[SevenNet-0+D3(BJ) (machine-learned potential)] Hf2Zr3S7Se3 (Cm), sheet, 1 layer: cleavage energy = 0.43 J/m²
[rVV10] AgGaP2S6 (C2), sheet, 2-layer: cleavage energy = 0.35 J/m²
[rVV10] Ti2Sn3S6Se4 (C2/m), sheet, 2-layer: cleavage energy = 0.37 J/m²
[rVV10] Hf2TiTe6 (R-3), sheet, 1 layer thick: cleavage energy = 0.44 J/m²